- Pb5SnTe6 (space group No. 12), (100) in-plane biaxial strain of +2.25%, no out-of-plane cell relaxation: r2SCAN+rVV10 energy relative to the unstrained cell 10.21 meV/atom, mean in-plane stress, positive in tension 2.048 GPa
- MoS8SnTiV (space group No. 10): r2SCAN+D3(BJ) density of states within about 0.4 eV of the Fermi level 0.400 states/eV per atom, spin polarisation near the Fermi level 66.07 %, highest zone-centre vibration of the computed cell 368.4 cm⁻¹, largest spin moment on one atom 1.283 μB
- Li2Se5Sr2Th (space group No. 12): DFT (PBEsol) transverse speed of sound in a polycrystal 2.114 km/s, elastic Debye temperature 238.3 K
- AsLaRh2Si (space group No. 107): DFT (PBEsol) resistivity at 300 K 35.6 μΩ cm